At the HSE level, Sc₃Sb₂S in P3̄m1 shows a density of states within about 0.4 eV of the Fermi level of 0.276 states/eV per atom.
At the MS-B86bl level, the (0001) facet of V₂WMo₂ in R3̄m (13.3 Å thin film) shows a work function of 3.78 eV.
At the r2SCAN+D3(BJ) level, the point defect Bi_{Te} (next to 3 Cd and 1 Zn) in Cd₃ZnSeTe₃ in Pmm2 (sublattice concentration 1/12) shows a net spin moment of the cell of 1 μB and a largest spin moment on one atom of 0.199 μB.
At the r²SCAN level, the (100) facet of La₃Cu₂Sn₂ in Immm (6.6 Å thin film) shows a mean distance to the nearest neighbour of 2.829 Å, a distance between the film's outermost nuclei of 4.463 Å and a shortest distance between two atoms of 2.433 Å.